Computed values

zinc blende Si₀.₅Ge₀.₅ [F4̄3m], vacancy–B defect pair (V_Si–B_Si), ordered alloy, charge state 0, Cs symmetry / RPBE at r²SCAN's lattice (remark: the cell may be too small; may depend on the cell's size and k-points) / ⟨d(B–Ge)⟩ over 4 Ge neighbors of the defect B 2.137 Å